Calculated properties

A C atom (bonded to O and 3 C; one of 4 alike) of intact adsorbed Hf(OtBu)4 on (-111)-oriented monoclinic HfO₂ after surface hydroxylation (2.3 × 10¹⁴ terminal and 2.3 × 10¹⁴ bridging OH groups/cm²) (0.57 nm⁻² coverage) was studied in r2SCAN+rVV10, where its bond length C-O equals 1.48 Å, its shortest bond length C-C equals 1.52 Å, its longest bond length C-C equals 1.54 Å and its height above the adsorbate-free surface's top heavy atom equals 1.6 Å.